| Crystal | Symmetry | Method | ΔEf [eV/atom] |
|---|---|---|---|
| ScRbTe₂ | R3̄m | r2SCAN+rVV10 | -1.5 |
| Pt₄Ni₅Zr₃ | P3̄m1 | r2SCAN | -0.7 |